First-principles data

Al1 Fe1 Ru1 V1 in F-43m was studied in r2SCAN + spin-orbit coupling (remark: The undoped crystal's own electrons and holes change the coefficient by 10 μV/K or more up to 10²⁰ per cm³ at 300 K, up to 10²¹ at 600 K and up to 10²¹ at 900 K, and the second set's often at heavier doping and lower temperature too. Those values, of which some even have their sign reversed, hang on the overlap, and on giving electrons and holes the same relaxation time. HSE06 gives these bands a gap of 0.71 eV), where its intrinsic Seebeck coefficient at 300 K equals -3 uV/K, its intrinsic Seebeck coefficient at 600 K equals -8 uV/K and its intrinsic Seebeck coefficient at 900 K equals -6 uV/K.
BaSr3Si2 in Pmc21 was studied in HSE06 + spin-orbit coupling, where its thermoelectric power of the undoped crystal parallel to the c axis at 300 K equals -494 uV/K, its thermoelectric power of the undoped crystal parallel to the c axis at 600 K equals -229 uV/K and its thermoelectric power of the undoped crystal parallel to the c axis at 900 K equals -188 uV/K.
Ir1 La1 O3 in Pnma was studied in r2SCAN + spin-orbit coupling (remark: The undoped crystal's own electrons and holes change the coefficient by 10 μV/K or more up to 10¹⁹ per cm³ at 900 K, and the second set's often at heavier doping and lower temperature too. Those values hang on the gap, and on giving electrons and holes the same relaxation time. r2SCAN usually makes a gap too narrow. HSE06 gives these bands a gap of 2.16 eV), where its intrinsic Seebeck coefficient at 600 K equals -120 uV/K and its intrinsic Seebeck coefficient at 900 K equals -171 uV/K.
type-II clathrate germanium was studied in HSE06, where its intrinsic Seebeck coefficient at 900 K equals -596 uV/K.
Within r2SCAN + spin-orbit coupling, ordered SbTe₀.₅S₂.₅ in Cmcm (remark: The undoped crystal's own electrons and holes change the coefficient by 10 μV/K or more up to 10¹⁹ per cm³ at 600 K and up to 10²⁰ at 900 K, and the second set's often at heavier doping and lower temperature too. Those values, of which some even have their sign reversed, hang on the gap, and on giving electrons and holes the same relaxation time. r2SCAN usually makes a gap too narrow. HSE06 gives these bands a gap of 0.65 eV) is found to have a thermoelectric power of the undoped crystal parallel to the c axis at 300 K of -444 uV/K, a thermoelectric power of the undoped crystal parallel to the c axis at 600 K of -193 uV/K and a thermoelectric power of the undoped crystal parallel to the c axis at 900 K of -68 uV/K.
Within HSE06 + spin-orbit coupling, Se1 Si2 in Cmcm is found to have an intrinsic Seebeck coefficient at 300 K of -36 uV/K, an intrinsic Seebeck coefficient at 600 K of -36 uV/K and an intrinsic Seebeck coefficient at 900 K of -37 uV/K.
ordered Hg₀.₅Zn₀.₅S in Cm was studied in r2SCAN + spin-orbit coupling (remark: The undoped crystal's own electrons and holes change the coefficient by 10 μV/K or more up to 10¹⁸ per cm³ at 900 K, and the second set's often at heavier doping and lower temperature too. Those values hang on the gap, and on giving electrons and holes the same relaxation time. r2SCAN usually makes a gap too narrow. HSE06 gives these bands a gap of 1.52 eV), where its intrinsic Seebeck coefficient at 600 K equals -523 uV/K and its intrinsic Seebeck coefficient at 900 K equals -348 uV/K.
Within r2SCAN + spin-orbit coupling, monoclinic barium bismuthate in C2/m (remark: The undoped crystal's own electrons and holes change the coefficient by 10 μV/K or more up to 10¹⁸ per cm³ at 300 K, up to 10²⁰ at 600 K and up to 10²⁰ at 900 K, and the second set's often at heavier doping and lower temperature too. Those values, of which some even have their sign reversed, hang on the gap, and on giving electrons and holes the same relaxation time. r2SCAN usually makes a gap too narrow. HSE06 gives these bands a gap of 0.59 eV) is found to have a Seebeck coefficient S of the undoped material in its most conductive direction at 300 K of -135 uV/K, a Seebeck coefficient S of the undoped material in its most conductive direction at 600 K of -72 uV/K, a Seebeck coefficient S of the undoped material in its most conductive direction at 900 K of -62 uV/K, a thermopower S at 300 K (undoped, direction of second-highest electrical conductivity) of 55 uV/K, a thermopower S at 600 K (undoped, direction of second-highest electrical conductivity) of 21 uV/K and a thermopower S at 900 K (undoped, direction of second-highest electrical conductivity) of -8 uV/K.
As4 Ba3 P2 Sr3 in P-62m was studied in HSE06 + spin-orbit coupling, where its intrinsic Seebeck coefficient at 600 K equals -398 uV/K and its intrinsic Seebeck coefficient at 900 K equals -342 uV/K.
Within r2SCAN + spin-orbit coupling, Hg3BeTe4 in I-42m (remark: The undoped crystal's own electrons and holes change the coefficient by 10 μV/K or more up to 10¹⁹ per cm³ at 600 K and up to 10¹⁹ at 900 K, and the second set's often at heavier doping and lower temperature too. Those values, of which some even have their sign reversed, hang on the gap, and on giving electrons and holes the same relaxation time. r2SCAN usually makes a gap too narrow. HSE06 gives these bands a gap of 0.60 eV) is found to have an intrinsic Seebeck coefficient at 300 K of -319 uV/K, an intrinsic Seebeck coefficient at 600 K of -167 uV/K and an intrinsic Seebeck coefficient at 900 K of -120 uV/K.
Within HSE06 + spin-orbit coupling, chalcopyrite BeSnP₂ is found to have an intrinsic Seebeck coefficient at 900 K of -16 uV/K.
Ag2CdSnS4 in Pc was studied in HSE06 + spin-orbit coupling, where its intrinsic Seebeck coefficient at 900 K equals -676 uV/K.
Within r2SCAN + spin-orbit coupling, orthorhombic dicalcium stannide (remark: The undoped crystal's own electrons and holes change the coefficient by 10 μV/K or more up to 10¹⁹ per cm³ at 600 K and up to 10²⁰ at 900 K, and the second set's often at heavier doping and lower temperature too. Those values, of which some even have their sign reversed, hang on the gap, and on giving electrons and holes the same relaxation time. r2SCAN usually makes a gap too narrow. HSE06 gives these bands a gap of 0.37 eV) is found to have an intrinsic Seebeck coefficient at 300 K of -92 uV/K, an intrinsic Seebeck coefficient at 600 K of -72 uV/K and an intrinsic Seebeck coefficient at 900 K of -72 uV/K.
Within HSE06 + spin-orbit coupling, In6 Se7 in P2₁/m is found to have a Seebeck coefficient S of the undoped material in its most conductive direction at 300 K of 81 uV/K, a Seebeck coefficient S of the undoped material in its most conductive direction at 600 K of -107 uV/K, a Seebeck coefficient S of the undoped material in its most conductive direction at 900 K of -97 uV/K, a thermopower S at 300 K (undoped, direction of second-highest electrical conductivity) of -155 uV/K, a thermopower S at 600 K (undoped, direction of second-highest electrical conductivity) of 44 uV/K and a thermopower S at 900 K (undoped, direction of second-highest electrical conductivity) of 13 uV/K.
Within r2SCAN + spin-orbit coupling, YAg2SbS4 in P2/m (remark: The undoped crystal's own electrons and holes change the coefficient by 10 μV/K or more up to 10¹⁸ per cm³ at 600 K and up to 10¹⁹ at 900 K, and the second set's often at heavier doping and lower temperature too. Those values hang on the gap, and on giving electrons and holes the same relaxation time. r2SCAN usually makes a gap too narrow. HSE06 gives these bands a gap of 0.79 eV) is found to have an intrinsic Seebeck coefficient at 300 K of 51 uV/K, an intrinsic Seebeck coefficient at 600 K of 27 uV/K and an intrinsic Seebeck coefficient at 900 K of 7 uV/K.
Li2CeN2 in P-3m1 was studied in r2SCAN + spin-orbit coupling (remark: The undoped crystal's own electrons and holes change the coefficient by 10 μV/K or more up to 10¹⁸ per cm³ at 900 K, and the second set's often at heavier doping and lower temperature too. Those values hang on the gap, and on giving electrons and holes the same relaxation time. r2SCAN usually makes a gap too narrow. HSE06 gives these bands a gap of 2.68 eV), where its Seebeck coefficient along a at zero doping and T = 900 K equals 775 uV/K and its thermoelectric power of the undoped crystal parallel to the c axis at 900 K equals 804 uV/K.